Simulation summary

At the HSE06 level, CaZn2Cl6 (C2/m, monoclinic) shows a calculated layer band gap of 5.75 eV.

According to r²SCAN+rVV10 with HSE06 band edges, the point defect V(C) in C20H10F2N2O2 (P-1, triclinic) (2i site at (0.31, 0.57, 0.87), in equilibrium with the host's decomposition products) has a formation energy with Fermi level in mid gap of 0.82 eV.

According to HSE06, the point defect Cl(i) in 2H-MoS2 has a transition level above valence band (+1/-1) of 0.57 eV and a transition level below conduction band (+1/-1) of 0.89 eV.

At the r²SCAN+rVV10 with HSE06 band edges level, the point defect F(Se) in 3R-MoSe2 (R3m, rhombohedral) (crystallographic site 3a located at 0, 0, 0.25) shows a transition level above valence band (+1/0) of 0.77 eV, a transition level below conduction band (+1/0) of 0.64 eV, a transition level above valence band (0/-1) of 1.28 eV and a transition level below conduction band (0/-1) of 0.13 eV.

At the r2SCAN level, ReO3-type WO3 shows a nearest neighbours (W–O) of 1.90 Å.

At the r²SCAN+U level, double perovskite NiMnSc2O6(010) surface (terminated by O over O and Sc) shows a moment within spheres of topmost atoms (Mn) of 2.57 μB and a moment within spheres of topmost atoms (Ni) of 1.62 μB.

At the HSE06 level, AgFe(SO4)2(101) surface (C2/m, monoclinic) (terminated by O over O and 2 O, from the bulk band edges) shows an electron affinity of 5.80 eV.

According to r2SCAN, shandite-type Co3In2S2(0001) surface (terminated by In over S and, on the other side, terminated by S over Co3In) has a mean surface energy of 0.80 J/m² and a mean tensile surface stress averaged over directions of 0.5 N/m.

According to r2SCAN, a (102) slab of bandylite (Cu[B(OH)4]Cl) (terminated by Cl (out of Cu2O2H2Cl2) over H (out of OH), O (out of BO), half a layer of H, half a layer of H, O, B (out of BO), O (out of OH), Cu2O2H2Cl (out of Cu2O2H2Cl2) and OH) has an outer atoms move out from slab middle (Cl) of -0.55 Å.

At the r2SCAN level, Ce3Ga(100) surface (Pm-3m, cubic) (terminated by half a layer of Ce over CeGa) shows a surface energy of 1.15 J/m².

According to HSE06, a V(In)-Ga(Zn) pair in InGaZnO4 (P2/m, monoclinic) (ordered alloy) (remark: Ga_Zn–v_In can rearrange into a lower defect) has a binding energy (positive if they attract) (Ga_Zn(+1) + v_In(-2) → Ga_Zn–v_In(-1)) of 0.76 eV and a binding energy (positive if they attract) (Ga_Zn(+1) + v_In(-3) → Ga_Zn–v_In(-2)) of 0.96 eV.

At the r2SCAN level, the (0001) surface of Rb3Er(PO4)2 (P-3m1) (ending in half a plane of Rb over O) shows a surface energy of 0.34 J/m².

At the r2SCAN level, GaTaO4(010) surface (Cmmm, orthorhombic) (terminated by O over GaTaO2) shows a tensile surface stress averaged over directions of 1.6 N/m.

According to r2SCAN, CuGeO3(02-21) surface (R-3, rhombohedral) (terminated by Cu over O (out of CuO2), O (out of GeO2), O (out of GeO), Ge (out of GeO), GeO (out of GeO2), O, CuO (out of CuO2), Cu, O, O and GeO) has a filled surface states above valence top of 0.16 eV, an empty surface states below conduction bottom of 1.15 eV and a tensile surface stress averaged over directions of 0.2 N/m.

At the r²SCAN with HSE06 band edges level, Zn vacancy in Cu2ZnIn2S5 (Cm) (remark: further charges may be stable) shows a unpaired electrons (charge -1) of 1 and a unpaired electrons (charge -2) of 0.00.

According to r2SCAN, Sc5Rh2In4(010) surface (Pbam, orthorhombic) (terminated by half a layer of Sc over In) has a work function of 3.63 eV.